{"compound": "triclinic Rh3PtRu8", "space_group": "No. 2", "system": "intermediate pair configuration", "method": "r2SCAN", "shortest Pt···Pt pair distance d_min [Å]": 3.781}
{"compound": "Ni8PtSi3", "space_group": "P1", "system": "far pair", "method": "r2SCAN", "shortest Pt···Pt pair distance d_min [Å]": 3.854}
{"compound": "triclinic Cu14Au19Pt2", "space_group": "No. 2", "system": "intermediate pair configuration", "method": "r2SCAN", "shortest Pt···Pt pair distance d_min [Å]": 4.131}
{"compound": "orthorhombic Al4Au7PtHf4", "space_group": "No. 44", "system": "closely spaced dopants", "method": "r2SCAN", "shortest Pt···Pt pair distance d_min [Å]": 3.742}
{"compound": "monoclinic PtPd8Te6", "space_group": "No. 8", "system": "closely spaced dopants", "method": "r2SCAN", "shortest Pt···Pt pair distance d_min [Å]": 2.844}
{"compound": "orthorhombic PtNi5Co2Fe8", "space_group": "No. 42", "system": "closely spaced dopants", "method": "r2SCAN", "shortest Pt···Pt pair distance d_min [Å]": 2.714}